With r²SCAN+rVV10, we obtain for Sb substituting for Pb in Ba3ScPb2O9 (space group P-3m1) (1 in 4) a substitutional energy of -4.5 eV.
With MACE-MPA-0 (machine-learned potential), we obtain for Bi at the Ge position in Ge1 Mg1 Sr1 (space group Pnma, no. 62) (substitution level 1/8) a substitutional energy of -0.2 eV.
Calculations on Zn at the Ni position (10-fold site) in In1 Ni5 V1 (space group P4/mmm, no. 123) (substitution level 1/20) with r2SCAN yield a substitutional energy of 0.4 eV.
With PBEsol, we obtain for Si at the O position in Ge1 Mg2 O4 (space group Fd-3m, no. 227) (substitution level 1/32) a substitutional energy of 9.6 eV.
With r²SCAN+SOC, we obtain for Ge at the Ga position in Au1 Ga1 Ni2 (space group P4/mmm, no. 123) (substitution level 1/8) (remark: doubtful: it includes the strain energy of another functional's geometry) a substitutional energy of 0.5 eV.
Calculations on Sb at the Ge position (site 2 of 8) in Co3 Ge8 Ni5 (space group Pm, no. 6) (substitution level 1/16) with optB86b-vdW (remark: doubtful: it includes the strain energy of another functional's geometry) yield a substitutional energy of 0.4 eV.
Calculations on S at the Te position in Te2 V3 (space group I4/mmm, no. 139) (substitution level 1/10) with OFR2 (remark: doubtful: it includes the strain energy of another functional's geometry) yield a substitutional energy of -1.3 eV.
With r2SCAN, we obtain for Fe at the Bi position in Ba2 Bi1 O6 Sn1 (space group Fm-3m, no. 225) (substitution level 1/4) (remark: doubtful) a substitutional energy of -1.0 eV.
With HSE06, we obtain for Ir at the Ta position in TiAl3-type TaPd3 (substitution level 1/9) a substitutional energy of 2.6 eV.
With LDA, we obtain for Co at the Fe position in Cu4 Fe1 S4 (space group I-42m, no. 121) (substitution level 1/4) (remark: doubtful: it includes the strain energy of another functional's geometry) a substitutional energy of 0.7 eV.
With r2SCAN, we obtain for Ga substituting for W in ZnWO4 (space group P2/c) (1 in 4) (remark: doubtful) a substitutional energy of 8.1 eV.
With PBEsol, we obtain for Sn substituting for Bi in Nb3Bi (space group Pm-3n) (1 in 8) a substitutional energy of -0.8 eV.